Computed values

CuAl (C2/m), ruthenium at the copper position (Ru_Cu), the 4i Cu site whose nearest neighbor is Al at 2.49 Å, cell with β = 125° by RPBE (remark: not checked against measurements) -> E_f − E_f,min for Ru sites, Cu-rich limit bounded by zero native defect formation energy 0.00 eV, E_f − E_f,min for Ru sites, Al-rich limit bounded by zero native defect formation energy 0.00 eV, formation energy above that of the most favorable Ru site, for chemical potentials at the middle of their allowed range 0.00 eV
RhAl (rhodium aluminide) (Pm-3m), ruthenium at the aluminum position (Ru_Al) by r²SCAN (remark: not checked against measurements; it's magnetic in only some functionals) -> E_f − E_f,min for Ru sites, Rh-rich limit bounded by zero native defect formation energy 1.61 eV, E_f − E_f,min for Ru sites, Al-rich limit bounded by zero native defect formation energy 4.88 eV, formation energy above that of the most favorable Ru site, for chemical potentials at the middle of their allowed range 3.24 eV
Al3Ti (titanium trialuminide) (I4/mmm), ruthenium at the titanium position (Ru_Ti), D022 structure by r²SCAN (remark: not checked against measurements) -> E_f − E_f,min for Ru sites, Al-rich limit bounded by zero native defect formation energy 0.00 eV, E_f − E_f,min for Ru sites, Ti-rich limit bounded by zero native defect formation energy 0.05 eV, formation energy above that of the most favorable Ru site, for chemical potentials at the middle of their allowed range 0.00 eV
Mo3Al (Pm-3n), ruthenium at the molybdenum position (Ru_Mo) by PBEsol (remark: not checked against measurements) -> E_f − E_f,min for Ru sites, Mo-rich limit bounded by zero native defect formation energy 0.36 eV, E_f − E_f,min for Ru sites, Al-rich limit bounded by zero native defect formation energy 0.00 eV, formation energy above that of the most favorable Ru site, for chemical potentials at the middle of their allowed range 0.00 eV
IrAl (Pm-3m), ruthenium at the iridium position (Ru_Ir) by PBEsol (remark: not checked against measurements) -> E_f − E_f,min for Ru sites, Ir-rich limit bounded by zero native defect formation energy 0.00 eV, E_f − E_f,min for Ru sites, Al-rich limit bounded by zero native defect formation energy 0.00 eV, formation energy above that of the most favorable Ru site, for chemical potentials at the middle of their allowed range 0.00 eV